compound, symmetry, method, formation energy [eV/atom]
Ti4ZnN2, Cmcm, r2SCAN, -1.28
CaTi2CN2, P-3m1, r2SCAN, -1.37
WIr12In3B2, P-4m2, r2SCAN, -0.23
AgMoPO4F2, P-1, r2SCAN+U, -2.12